1. TaWCo4 [Cmmm, orthorhombic], at the lattice parameters of TaWMo4: AM05 DOS within ~0.2 eV of E_F 1.338 states/eV per atom, spin polarization near the Fermi level -48.46 %, highest spin magnetic moment among all atomic sites 0.950 μ_B
2. Gd3ScC [Pm-3m]: PBEsol+SOC DOS within ~0.2 eV of E_F 1.488 states/eV per atom, highest spin magnetic moment among all atomic sites 6.898 μ_B, largest absolute orbital contribution to an atom's magnetic moment 0.021 μ_B